Sr2YNi2AlO7 [Ima2] by r2SCAN+U and HSE06 (remark: signs depend on the cell's orientation) → piezo coefficient d15 0.6 pC/N, piezo coefficient d24 -1.0 pC/N, piezo coefficient d31 2.8 pC/N, piezo coefficient d32 -0.9 pC/N, piezo coefficient d33 -2.3 pC/N
EuI2 [Pnma] by r2SCAN+rVV10 → one-dimensional rms displacement of Eu atoms at 0 K 0.043 Å, one-dimensional rms displacement of I atoms at 0 K 0.046 Å
RhAsSe [P213] by r2SCAN → wavenumber of the most intense infrared band 274 cm^-1, IIR of the strongest band 405 km/mol, total IR intensity 686 km/mol, highest infrared-active longitudinal optical mode frequency 290 cm^-1
U2Ti [P6/mmm] by PBEsol + SOC → ħω_ph at 50% of cumulative ρ(77 K) 7.1 meV